First-principles data

We ran DFT-PBEsol on Pb8S3Se4Te in P4/mmm and found that its atomic volume is 28.1 A^3/atom. When trigonal In$_6$N$_4$PAs in P3m1, trigonal (+1% (0001) biaxial strain) is calculated with DFT-PBEsol, the atomic volume is 19.0 A^3/atom.